According to HSE06@PBE, the (001) surface of monoclinic ordered Zr₀.₅Hf₀.₅O₂ (space group P2/c) (10.6 Å film) has an electron affinity χ of 1.8 eV.
According to PBE, the (10-10) surface of trigonal In₂AlP₃ (space group P-3m1) (9.8 Å film) has a mean density of states in a window of roughly ±0.2 eV centred on E_F of 0.270 states/eV per atom.
At the HSE06@PBE level, the (110) surface of rock-salt lead monoselenide (13.1 Å film) shows a calculated lowest direct band-gap energy E_dir of 1.411 eV. Measurements on bulk PbSe (rocksalt, Fm-3m) find a smallest direct gap of 0.29 eV (300 K, direct).
According to SevenNet-0 (machine-learned potential), trigonal LaY₃O₆ (space group P3m1) has an average volume per atom of 15 Å^3/atom.
According to PBEsol, the (010) surface of BeZn2S2Te (space group Imm2) (5.9 Å film) has an ionization energy of 4.9 eV.
According to optB88-vdW, the (010) surface of orthorhombic platinum digermanide (space group Pnnm) (6.2 Å film) has an E_surf of 1.1 J m-2.
According to SevenNet-0 (machine-learned potential), In2ScGaAl4O12 (space group P1) has an average volume per atom of 12 Å^3/atom.
According to PBE, cubic Bi₂Ge₂O₇ (space group Fd-3m) has an E_form of -1.4 eV/atom.
At the SevenNet-l3i5 (machine-learned potential) level, Te at the As position (Te_As) (site 3 of 3) in triclinic Al₆PAs₃Sb₂ (space group P1) (1 in 9) shows a ΔE_sub of 0.3 eV.
At the PBE level, orthorhombic IrPtGeSi (space group Pmc2₁) shows a mean density of states in a window of roughly ±0.4 eV centred on E_F of 0.180 states/eV per atom.
According to PBE, the (11-20) surface of BeZnO2 (space group P3m1) (5.9 Å film) has an ionization energy of 6.1 eV.
At the PBEsol level, a neutral missing Ge atom (v_Ge) (site 6 of 7) in orthorhombic ordered Ge₀.₈₇₅Si₀.₁₂₅ (space group Pmn2₁) (32-atom cell, Ge-rich) (remark: doubtful) shows a defect formation enthalpy ΔH_f of 2.1 eV.
At the PBEsol level, trigonal ordered CuIn₀.₅Al₀.₅O₂ (space group P-3m1) (remark: doubtful) shows a hole conductivity effective mass (directional harmonic mean) of 3.278 m₀.
According to PBE, the (0001) surface of A-type Lu2O3 (space group P-3m1) (5.8 Å film) has an electron affinity χ of 3.0 eV. As measured, Lu2O3 (Ia-3) has an electron affinity of 2 eV.
At the PBEsol+D3(BJ) level, the (100) surface of orthorhombic aluminium monoxycarbide (space group Ima2) (7.9 Å film) shows an electron affinity χ of 4.6 eV.
According to rVV10, a neutral Mo-on-W antisite (Mo_W) (next to 3 S and 3 Se) in trigonal ordered W₀.₅Mo₀.₅S₁.₂₅Se₀.₇₅ (space group P3m1) (48-atom cell) has a calculated width of the largest electronic gap close to E_F of 0.214 eV and a calculated HOMO-LUMO gap of 0.214 eV.
At the PET-MAD-S 1.6+D3(BJ) (machine-learned potential) level, a two-dimensional structure of monoclinic ordered W₀.₅Mo₀.₅STe (space group Cm) (1 layer) shows an E_form of -0.4 eV/atom.
At the HSE06@PBE level, the (10-10) surface of trigonal Al₅InN₆ (space group P31m) (9.6 Å film) shows a calculated lowest direct band-gap energy E_dir of 3.580 eV.
At the HSE06 level, KCuNb2O6 (space group R32) shows a calculated E_g of 1.5 eV.
According to PBE, the (110) surface of tetragonal Mn₂CoAu (space group P4/mmm) (4.2 Å film) (remark: not the ground state; doubtful) has a mean density of states in a window of roughly ±0.2 eV centred on E_F of 0.677 states/eV per atom and a DOS spin polarization near E_F of -19.62 %.
According to PBEsol, the (001) surface of galena (lead sulphide) (space group Fm-3m) (8.8 Å film) has an E_surf of 0.3 J m-2.
At the HSE06@PBE level, a two-dimensional structure of ordered W₀.₅Mo₀.₅Se₀.₅S₀.₅Te (remark: doubtful) shows an ionization energy of 5.8 eV.
At the LDA level, the (001) surface of tetragonal ordered In₀.₅Ga₀.₅Bi (space group P-4m2) (4.7 Å film) (remark: doubtful: the k-mesh, or the interpolation on it, may be too coarse) shows a vacuum work function of 4.7 eV.
According to SevenNet-l3i5 (machine-learned potential), a neutral missing In atom (v_In) (site 1 of 2) in trigonal In₂GaSb₃ (space group P3m1) (24-atom cell, from the pure elements) has a defect formation enthalpy ΔH_f of 1.2 eV.